fcc Al symmetric tilt Σ5 (210)/[001] GB with Ga solute, one solute atom per 0.89 nm² | PBEsol (remark: the same calculation in r2SCAN missed its lab check) | E_seg,min (from a bulk Al substitutional site, negative if bound) -0.21 eV